Calculated properties

| Crystal | Symmetry | System | Functional | Result |
|---|---|---|---|---|
| monoclinic HfNbW4Zr2Si8 | Pm, monoclinic | - | PBEsol | volume 15 Å³ per atom |
| monoclinic ScAlN2 | C2/m, monoclinic | (100) slab, 19.7 Å thick film | PBE | electron affinity 3.0 eV |